Calculated properties

Compound & Case & Method & Result \\
\hline
gas-phase protonolysis TS for SiCl(CH$_{3}$)$_{2}$(OH) + H$_{2}$O → SiCl(CH$_{3}$)(OH)$_{2}$ + CH$_{4}$ & singlet path & ωB97X-D3(BJ) & incipient H–C bond distance 1.32 Å; H–C Mayer bond order (forming bond) 0.46 \\
transition state of the gas-phase protolysis Pt(CH3)(cod)(OH) + H2O → Pt(cod)(OH)2 + CH4 & singlet path; cod: 1,5-cyclooctadiene & ωB97X-D3(BJ) & incipient H–C bond distance 1.39 Å; H–C Mayer bond order (forming bond) 0.47 \\
entrance-channel complex of the gas-phase AlH(CH$_{3}$)F + HF → AlHF$_{2}$ + CH$_{4}$ protolysis & singlet & ωB97X-D3(BJ) & d(H–C) for the bond formed by the reaction 3.47 Å; H-C Mayer bond order (bond formed by the reaction) 0.00 \\
reactant complex of the gas-phase protolysis YCp3 + CH3OH → Y(CH3O)Cp2 + CpH & singlet & ωB97X-D3(BJ) & d(H–C) for the bond formed by the reaction 2.53 Å; H-C Mayer bond order (bond formed by the reaction) 0.00 \\